With PBEsol on HSE06 geometries, we obtain for Hf on In's site next to a vacancy of In in InGaZnO4 in P2/m (Ga and Zn ordered in rows, charge -1, spin 1/2, on the In site with 6 O at a mean 2.19 Å and the In site with 6 O at a mean 2.19 Å, about C1 symmetry, nucleus: Zn with 5 O at 1.97 to 2.20 Å, 2.02 Å from the atom with the most spin) a quadrupole coupling constant of ⁶⁷Zn of -12.5 MHz and a Voronoi atomic spin population ρ of 0.042 electrons.
With DFT-HSE06, we obtain for N at the O position next to F at the O position (N_O–F_O) in B4 OZn (charge +1, spin 1/2, about Cs symmetry, nucleus: Zn with 3 O at 1.95 to 1.97 Å and 1 N at 2.03 Å, 2.03 Å from the atom with the most spin, mean of 2 alike) a quadrupole coupling constant of ⁶⁷Zn of 14.1 MHz, a quadrupole asymmetry parameter of 0.71, a Voronoi atomic spin population ρ of 0.053 electrons, a s-orbital spin population in the atom's PAW sphere of 0.001 electrons, a p-orbital spin population in the atom's PAW sphere of 0.023 electrons and a d-orbital spin population in the atom's PAW sphere of 0.032 electrons.